PBEsol predicts that rhombohedral HfLi2I6 (R-3, rhombohedral) has a hole mass (harmonic mean over directions) of 0.655 m_e.

SG4 predicts that cubic InZnPt (F-43m, cubic) (remark: without LO-TO splitting) has a highest zone-center phonon frequency of 164 cm-1.

HSE06 predicts that tetragonal Zn2SeTe (P-4m2, tetragonal) (+1% [001] uniaxial strain) has a computed smallest direct gap of 1.934 eV. Experiment gives unstrained ZnSe0.5Te0.5 (alloy, F-43m) a band gap of 2.12 eV.

PBEsol predicts that rhombohedral SbTlF6 (R-3, rhombohedral) has a formation energy of -2.25 eV/atom.

r2SCAN+D3(BJ) predicts that monoclinic Al4O4I3Br (Cm, monoclinic) has a mean electron effective mass of 0.60 m_e.

r²SCAN predicts that monoclinic GaAl2InAs2Sb2 (Pm, monoclinic) (ε_biax = -1.5% in the (010) plane) has a lowest optical phonon at the zone centre (negative if imaginary) of 42.02 cm⁻¹.

PBEsol predicts that monoclinic Nb3Ta3As3Sb2P (C2, monoclinic) (biaxially strained by -2.25% in the (001) plane, cell otherwise fixed) has an energy relative to the unstrained cell of 25.91 meV/atom and a mean in-plane stress, positive in tension of -10.80 GPa.

r²SCAN predicts that monoclinic Hg8S6TeSe (Pm, monoclinic) has a formation energy of -0.22 eV/atom.